Computed values

formula, space group, theory, remark, energy of formation [eV per atom], experimental value
rhombohedral SnCdLi2Br6, No. 146, PBEsol+D3(BJ), doubtful: it includes the strain energy of another functional's geometry, -1.33, -
trigonal KGeO6I, No. 149, DFT (PBEsol), -, -1.23, -
triclinic AlGa2InO6, No. 1, HSE06 hybrid DFT, -, -2.10, -
monoclinic PbCdSr2S4, No. 10, r2SCAN meta-GGA, -, -1.55, -
trigonal Sn3S3Se2Te, No. 156, HSE06+D3(BJ), doubtful: it includes the strain energy of another functional's geometry, -0.08, -
trigonal Si2SeS3, No. 164, PET-OMat-S+D3(BJ) (machine-learned potential), -, -0.62, -
triclinic Sn3Ba4GeO12, No. 1, r2SCAN+D3(BJ)-ATM, doubtful: it includes the strain energy of another functional's geometry, -2.36, -
Hg2Zn2Se3Te, P-4m2, MS1, -, -0.41, -
orthorhombic InGaS3, No. 36, PBEsol+D3(BJ), -, -0.75, -
rhombohedral TiHfBS, No. 160, r2SCAN+rVV10, -, -1.25, -
tetragonal Cs2TeBr4I2, No. 139, SOGGA11, -, -0.97, -
orthorhombic hafnium monosilicide, No. 63, r2SCAN-L, doubtful: it includes the strain energy of another functional's geometry, -0.75, "HfSi (Pnma): formation enthalpy -0.737 eV/atom (298 K, listed as formation energy)"
CuAlSTe, I212121, DFT-LDA, -, -0.54, -
trigonal SnGa2CdO6, No. 164, rVV10, -, -1.64, -
tetragonal IrW2Ti, No. 131, HSE06 hybrid DFT, doubtful: it includes the strain energy of another functional's geometry, -0.30, -
orthorhombic indium arsenate, No. 63, r2SCAN meta-GGA, -, -1.62, InAsO4 (phase not stated): formation enthalpy -233.8 kcal/mol (298 K)